MACE-MPA-0 (machine-learned potential) run on Si7C (P3m1) finished: mixing energy relative to C and Si in the P63/mmc structure = 204.7 meV atom⁻¹
DFT (PBE) run on Si5C3 (P3m1) (remark: doubtful) finished: mixing energy relative to C and Si in the P63/mmc structure = 100.5 meV atom⁻¹